CsCl-type MnHg by r²SCAN (remark: not the ground state) -> density of states within about 0.2 eV of the Fermi level 0.417 states/eV per atom, mean Fermi velocity 8.388 10⁵ m/s, spin polarisation near the Fermi level -35.82 %, largest spin moment on one atom 4.219 μB; vs lab value: ordered moment = 3.9 μB (for Mn, neutron diffraction)